Calculated properties

Crystal  Space group  Functional  Remark  Result
NiPd3Si2  P-4m2, #115  PBEsol  -  unscreened plasma energy in the basal plane 6.629 eV; c-axis Drude plasma frequency 5.304 eV; directionally averaged resistivity–mean free path product 9.390 10⁻¹⁶ Ω m²; product of resistivity and electron mean free path in the ab plane 7.895 10⁻¹⁶ Ω m²; ρλ along the c-axis 15.11 10⁻¹⁶ Ω m²
Y2Hf2GeSi  P4mm  r²SCAN  doubtful  unscreened plasma energy in the basal plane 3.216 eV